Task: estimate the PBE0 result for Pb2NiWO6 [Fm-3m].
Answer: calculated bandgap energy 4.5 eV

Task: estimate the PBE0@PBE result for Zr2GeSiO8 [P3m1].
Answer: calculated bandgap energy 6.4 eV

Task: estimate the r2SCAN+D4 result for trigonal Te [P3121] (ε_biax = -2% in the (0001) plane).
Answer: calculated bandgap energy 0.2 eV
In experiments on unstrained Te (hexagonal, P3121), the band gap is 0.33 eV.

Task: estimate the vdW-DF-cx result for W4Mo3 [Fmmm] (ε_biax = -0.5% in the (001) plane).
Answer: calculated bandgap energy 0.0 eV